Formula & Space group & System & Functional & Result \\
\hline
SnGe12Si & R3m & at 4 GPa & PBEsol & volume per atom 22.2 Å³ per atom \\
Hg2GeS4 & I-42m & - & evGW0@r²SCAN & calculated minimum vertical band gap 2.260 eV; median of the optical transition energies 6.239 eV \\